PBE run on Ni3Si in Pm-3m, #221, -1.6% uniaxial strain parallel to [110] (remark: doubtful) finished: density of states within about 0.2 eV of the Fermi level = 0.468 states/eV per atom
PBEsol run on LaAlO3 in P-6m2, #187 finished: density = 4.329 g/cm³, mean distance to the nearest neighbour = 2.088 Å, lattice constant a = 5.774 Å, lattice constant c = 2.841 Å, mean distance from the Al site to its 6 nearest neighbours = 2.017 Å; vs lab value: LaAlO3 (rhombohedral perovskite, R-3c): density 6.51 g/cm³